| crystal | space group | system | theory | remark | result |
|---|---|---|---|---|---|
| MoPt2Ag | No. 123 | - | r²SCAN+SOC | - | D(E) averaged from about 0.2 eV below to about 0.2 eV above EF 0.536 states/eV per atom; mean Fermi velocity ⟨vF⟩ 5.448 10⁵ m/s |
| (010)-oriented VNiGe surface | No. 11 | 12.1 Å film | N12 | - | D(E) averaged from about 0.2 eV below to about 0.2 eV above EF 0.796 states/eV per atom |
| (10-10)-oriented MgScPt surface | No. 189 | 18.4 Å film | PBEsol | - | D(E) averaged from about 0.2 eV below to about 0.2 eV above EF 0.759 states/eV per atom |
| (100)-oriented Sc2MoSi2 surface | No. 127 | 6.7 Å film | LDA | - | D(E) averaged from about 0.2 eV below to about 0.2 eV above EF 1.073 states/eV per atom |
| Zr3RuO | - | film with its surfaces parallel to the (110) planes, about 9 Å thick (on the ordered crystal's own axes), with Ti for the outermost Zr | PBEsol | - | D(E) averaged from about 0.2 eV below to about 0.2 eV above EF 0.812 states/eV per atom |
| Ni3P | - | film with its surfaces parallel to the (001) planes, about 10 Å thick, with Pt for the outermost Ni | PBEsol | - | D(E) averaged from about 0.2 eV below to about 0.2 eV above EF 0.494 states/eV per atom |
| (010)-oriented Zr2Ti3Ni2 surface | No. 12 | 9.7 Å film | r²SCAN+rVV10 | - | D(E) averaged from about 0.2 eV below to about 0.2 eV above EF 1.178 states/eV per atom |
| (100)-oriented HfWO4 surface | No. 129 | 7.1 Å film | LDA | doubtful: the cells may differ in a second way, such as a distortion that only some of them made, so their differences needn't come from the stated change | D(E) averaged from about 0.2 eV below to about 0.2 eV above EF 0.340 states/eV per atom |
| Ag4Cu5 | No. 2 | - | PBEsol | - | D(E) averaged from about 0.2 eV below to about 0.2 eV above EF 0.279 states/eV per atom |
| WAl | - | (001) film, about 12 Å thick ({100} on the underlying cubic axes), with Cu for the outermost Al | HSE06 | - | D(E) averaged from about 0.2 eV below to about 0.2 eV above EF 0.764 states/eV per atom |
| (100)-oriented Zr4IrGa surface | No. 97 | 16.5 Å film | r²SCAN-L | - | D(E) averaged from about 0.2 eV below to about 0.2 eV above EF 1.024 states/eV per atom |
| MnAlSi | P4/nmm | - | MS-B86bl | - | D(E) averaged from about 0.2 eV below to about 0.2 eV above EF 0.309 states/eV per atom; spin polarisation in the vicinity of the Fermi level -45.51 %; largest single-site spin moment (m_max) 1.779 μ_B |
| (11-20)-oriented Co6PdNi surface | No. 156 | 6.3 Å film | PBEsol | - | D(E) averaged from about 0.2 eV below to about 0.2 eV above EF 1.143 states/eV per atom; spin polarisation in the vicinity of the Fermi level -71.42 %; largest single-site spin moment (m_max) 1.985 μ_B |
| (10-10)-oriented Ni2H surface | No. 164 | 10.9 Å film | HSE06 | - | D(E) averaged from about 0.2 eV below to about 0.2 eV above EF 0.160 states/eV per atom; spin polarisation in the vicinity of the Fermi level -15.82 %; largest single-site spin moment (m_max) 0.862 μ_B |
| (100)-oriented Au4InSi surface | No. 2 | 13.4 Å film | LDA | doubtful: the cells may differ in a second way, such as a distortion that only some of them made, so their differences needn't come from the stated change | D(E) averaged from about 0.2 eV below to about 0.2 eV above EF 0.326 states/eV per atom |
| (11-20)-oriented PtCu2 surface | No. 164 | 5.3 Å film | HSE06 | - | D(E) averaged from about 0.2 eV below to about 0.2 eV above EF 0.206 states/eV per atom |
| (111)-oriented Y6In2N surface | No. 225 | 16.6 Å film | HSE06 | - | D(E) averaged from about 0.2 eV below to about 0.2 eV above EF 0.729 states/eV per atom |
| (110)-oriented Zr5Ti4Ir4 surface | No. 87 | 14.9 Å film | LDA | - | D(E) averaged from about 0.2 eV below to about 0.2 eV above EF 1.128 states/eV per atom |
| TiAuZn2 | - | film with its surfaces parallel to the (110) planes, about 9 Å thick, with Ag for the outermost Zn | vdW-DF2 | - | D(E) averaged from about 0.2 eV below to about 0.2 eV above EF 0.636 states/eV per atom; spin polarisation in the vicinity of the Fermi level 12.64 %; largest single-site spin moment (m_max) 0.597 μ_B |
| V4GeSiN2 | No. 187 | - | HSE12s | - | D(E) averaged from about 0.2 eV below to about 0.2 eV above EF 0.690 states/eV per atom |
| rutile WO2 | P42/mnm | (101) surface, 9.4 Å film | rev-vdW-DF2 | - | D(E) averaged from about 0.2 eV below to about 0.2 eV above EF 0.183 states/eV per atom |
| (10-10)-oriented hexagonal PdTe surface | - | 7.2 Å film | SCAN+rVV10 | doubtful | D(E) averaged from about 0.2 eV below to about 0.2 eV above EF 0.491 states/eV per atom |
| (010)-oriented Zr2PtGe surface | No. 11 | 7.8 Å film | vdW-DF3-opt1 | - | D(E) averaged from about 0.2 eV below to about 0.2 eV above EF 0.765 states/eV per atom |
| Sc5CoAg4 | P4/mmm | (110) surface, 6.9 Å film | r2SCAN | - | D(E) averaged from about 0.2 eV below to about 0.2 eV above EF 0.871 states/eV per atom; largest single-site spin moment (m_max) 1.370 μ_B |